r2SCAN predicts that Ni₂GaSe₂S (space group Cc) has a Ni-projected mean phonon frequency of 159 cm⁻¹, a Ga-projected mean phonon frequency of 175 cm⁻¹, a Se-projected mean phonon frequency of 164 cm⁻¹ and a S-projected mean phonon frequency of 286 cm⁻¹.
r2SCAN gives Mn₄RhS₈ (space group C2/m) a Mn-projected mean phonon frequency of 196 cm⁻¹, a Rh-projected mean phonon frequency of 162 cm⁻¹ and a S-projected mean phonon frequency of 253 cm⁻¹.
r2SCAN+rVV10 gives Rb₃KTl₄Cl₈ (space group R-3m) a Rb-projected mean phonon frequency of 79 cm⁻¹, a K-projected mean phonon frequency of 108 cm⁻¹, a Tl-projected mean phonon frequency of 41 cm⁻¹ and a Cl-projected mean phonon frequency of 112 cm⁻¹.
r2SCAN predicts that Sr₂AuN (space group R-3m) has a Sr-projected mean phonon frequency of 128 cm⁻¹, an Au-projected mean phonon frequency of 43 cm⁻¹ and a N-projected mean phonon frequency of 311 cm⁻¹.
r2SCAN predicts that aluminium antimonate (space group I4₁md) has an Al-projected mean phonon frequency of 401 cm⁻¹, a Sb-projected mean phonon frequency of 252 cm⁻¹ and an O-projected mean phonon frequency of 515 cm⁻¹.
Experiment gives VN (B1, Fm-3m) a Debye temperature of 420 K (calorimetric, computed per mole of metal atoms only, low-temperature specific heat). r2SCAN predicts that vanadium(III) nitride (space group I4₁md) has a mean vibrational frequency of 476 cm⁻¹, a Debye temperature from the mean phonon frequency of 912 K, a maximum phonon gap of 35 cm⁻¹, a phonon zero-point energy E_ZP of 88.4 meV/atom and a c_V(298 K) of 0.502 J g⁻¹ K⁻¹.
r2SCAN+rVV10 gives bismuthinite (bismuth sulphide) (space group Pnma) a Bi-projected mean phonon frequency of 74 cm⁻¹ and a S-projected mean phonon frequency of 212 cm⁻¹.
r2SCAN predicts that Mg₂(SO₃)(SO₄) (space group P-1) has a Mg-projected mean phonon frequency of 307 cm⁻¹, a S-projected mean phonon frequency of 601 cm⁻¹ and an O-projected mean phonon frequency of 497 cm⁻¹.
r2SCAN predicts that ZrPN₃ (space group C2/c) has a Zr-projected mean phonon frequency of 205 cm⁻¹, a P-projected mean phonon frequency of 553 cm⁻¹ and a N-projected mean phonon frequency of 601 cm⁻¹.
r2SCAN predicts that CuAuS₄ (space group P2/c) has a mean vibrational frequency of 216 cm⁻¹, a Debye temperature from the mean phonon frequency of 414 K, a maximum phonon gap of 87 cm⁻¹, a phonon zero-point energy E_ZP of 40.1 meV/atom and a c_V(298 K) of 0.345 J g⁻¹ K⁻¹.
r2SCAN+U gives Zn₂VO(PO₄)₂ (space group I4cm) a Zn-projected mean phonon frequency of 183 cm⁻¹, a V-projected mean phonon frequency of 340 cm⁻¹, a P-projected mean phonon frequency of 647 cm⁻¹ and an O-projected mean phonon frequency of 502 cm⁻¹.
r2SCAN predicts that La2WO6 (space group P212121) has a La-projected mean phonon frequency of 133 cm⁻¹, a W-projected mean phonon frequency of 188 cm⁻¹ and an O-projected mean phonon frequency of 414 cm⁻¹.
r2SCAN+rVV10 predicts that molybdenum sulfoselenide (space group P-6m2) has a Mo-projected mean phonon frequency of 239 cm⁻¹, a Se-projected mean phonon frequency of 195 cm⁻¹ and a S-projected mean phonon frequency of 311 cm⁻¹.
r2SCAN+U gives caesium hexafluorouranate(V) (space group R-3) a Cs-projected mean phonon frequency of 58 cm⁻¹, a U-projected mean phonon frequency of 127 cm⁻¹ and a F-projected mean phonon frequency of 253 cm⁻¹.
r2SCAN predicts that PbAl₂S₄ (space group Cccm) has a Pb-projected mean phonon frequency of 44 cm⁻¹, an Al-projected mean phonon frequency of 329 cm⁻¹ and a S-projected mean phonon frequency of 242 cm⁻¹.
r2SCAN+U gives hexagonal FeInO₃ a Fe-projected mean phonon frequency of 264 cm⁻¹, an In-projected mean phonon frequency of 168 cm⁻¹ and an O-projected mean phonon frequency of 434 cm⁻¹.